Calculated properties

## amorphous HfO2 surface with F at an areal density of 6.7 atoms/nm², N atom (bonded to 2 C and Hf; one of 2 alike) of intact adsorbed Hf(NMe2)4, adsorption density 0.84 nm⁻²
r²SCAN ΔSCF on r²SCAN+rVV10 geometries results
remark: not checked against measurements; one small patch, and a learned potential made the glass; the surface is metastable, as it has a lower form
N 1s core-level shift with respect to N bound to 2 C and Hf in gas-phase Hf(NMe2)4: 0.79 eV
initial-state contribution to the N 1s core-level shift relative to N bonded to 2 C and Hf in gas-phase Hf(NMe2)4: 1.63 eV
final-state (FS) term of the N 1s CLS vs. N coordinated by 2 C and Hf in a free TDMAH molecule: -0.84 eV